DFT results

r2SCAN predicts that a H interstitial in TaBeB (P63/mmc) has an interstitial hydrogen binding energy of -1.07 eV, a relaxation volume of one H interstitial of 1.9 Å3 and a ΔM_tot of the cell on adding one H atom of 0.00 μ_B.